Calculated properties

At the one-shot HSE06 on r2SCAN+rVV10 orbitals and geometries level, a substrate-free ZrO2 film 5 cation layers thick, cut parallel to the (111) plane of the monoclinic P21/c crystal (1 O adsorbed as peroxide per 49 Å² cell on each surface) (remark: not checked against measurements) shows a surface energy per unit area (mean of both faces, relative to the crystal and free O2 at 0 K) of 1.39 J m⁻², a formation energy relative to monoclinic P21/c bulk and gas-phase O2 at 0 K of 427.6 meV per cation, a ΔE_rxn for bare film + O2 → surface peroxide, per O added (negative if exothermic) of 0.445 eV and an ionisation energy minus that of the adsorbate-free film (taken from the bulk valence band edge, mean of both sides) of 0.25 eV.
At the LDA on r2SCAN+rVV10 geometries level, a free-standing (111) slab of polar orthorhombic (Pca21) HfO2 with 5 cation layers (polar axis along c, under -3% biaxial strain, 1 OH⁻ adsorbed on the positive surface and 1 H⁺ on the negative surface per 42 Å² cell) (remark: not checked against measurements) shows a surface energy per unit area (mean of both faces, relative to the equally strained crystal and free H2O at 0 K) of 0.98 J m⁻², an energy relative to the bulk monoclinic (P21/c) phase without strain and free H2O at 0 K of 349.1 meV per cation and a total energy of the uncleaved crystal at matching strain relative to that of undeformed monoclinic bulk (space group P21/c) of 91.7 meV per cation.